{"compound": "cubic rubidium nickel fluoride", "space_group": "Pm-3m, #221", "method": "r²SCAN+U", "volumetric mass density [g/cm^3]": 4.92, "formation energy ΔE_cp relative to the most competing phases [meV per atom]": -18, "measured": "RbNiF3 (6H, P63/mmc): density = 4.74 g/cm³ (powder, X-ray density, X-ray diffraction)"}